DFT results

r2SCAN shifted to the HSE06 gap gives B₂LaO₆Rh (space group R3̄, #148) a refractive index at 589 nm (E ⊥ c) of 2.06 and a c-axis refractive index at 589 nm of 1.93.